First-principles data

compound; symmetry; method; enthalpy of formation [eV/atom]; lab value
KBaBi; F-43m; DFT-r2SCAN; -0.89; -
Hg2Sn; P-3m1; r²SCAN+rVV10; 0.10; -
Ba₃Sc₂IrO₉; P3̄m1; DFT-r2SCAN; -2.82; -
Cu2Ta4O11; C2/c; r²SCAN+U; -2.71; -
Be₄TeSe₃; P4̄3m; r²SCAN+rVV10; -0.79; -
BaCu₂SnTe₄; P3₁21; r²SCAN+rVV10; -0.62; -
SrCdO2; Fd-3m; DFT-r2SCAN; -2.10; -
Sr₃Al₂O₆; R3c; DFT-HSE06; -3.02; Sr3Al2O6 (Pa-3): formation enthalpy = -844.79 kcal/mol (298 K)
Rh₄Pd₆CdSi₅; Pm; DFT-PBEsol; -0.69; -
Hg₂TaNbH₂S₄; P6̄m2; r²SCAN+rVV10; -0.78; -
Sn₂SbAs₃; Immm; DFT (LDA); -0.04; -
CsCuHg₅As₄Te₄Se₈; I4̄; r²SCAN+rVV10; -0.27; -